Simulation summary

| crystal | case | method | remark | largest free energy barrier at 25 °C measured from the reactants or any preceding minimum [kJ/mol] |
|---|---|---|---|---|
| the aqueous cleavage of the Si-N bond of Si(NH2)(OH)2-NHSiH3 (a cluster model of silicon nitride) by HF2⁻ with NH4⁺ | 3 further explicit waters, etchant at 1 mol/L, its parts already together, a second alternative to the lowest path found, associative path | ωB97M-V/C-PCM//B3LYP-D4 | this method missed its lab check; ωB97M-V's Si-N barriers are far below those from measured etch rates | 59.1 |